Computed values

formula; space group; case; method; remark; energy of formation [eV]
Ge2 Sn1 Sr2; P4/mbm; Sr(i)^{×}, 30-atom supercell, elemental reference states; GGA-PBEsol; doubtful: the cell's symmetry or starting geometry may have kept it from a lower structure; 1.9
Ag4 In8 Sr1; C2/m; In(i)^{×}, 26-atom supercell, elemental reference states; GGA-PBEsol; -; 2.0
Ga1 Hf2 In4; P4/mbm; v(Ga)^{×}, 28-atom supercell, elemental reference states; GGA-PBEsol; -; 2.4
Ir2 Sr1 Zn1; R-3m; v(Ir)^{×}, 32-atom supercell, elemental reference states; GGA-PBEsol; -; 0.8
Ge5 Sn1; P1; v(Ge)^{×} (site 9 of 10), 36-atom supercell, Ge-rich conditions; LDA; doubtful: it includes the strain energy of another functional's geometry; 1.6
Al6 As3 In1 P4; R3m; H(i)^{×}, 42-atom supercell, elemental reference states; HSE; doubtful: it includes the strain energy of another functional's geometry; 2.2
Sr2Au4ZnSi3; P-4m2; neutral Si-on-Au antisite (site 1 of 3), 30-atom cell, from the pure elements; LDA; doubtful: it includes the strain energy of another functional's geometry; 0.7
Ir3 Sc2 Sn2; R3m; Sn(Ir)^{×} (site 2 of 3), 28-atom supercell, elemental reference states; r²SCAN; -; 2.9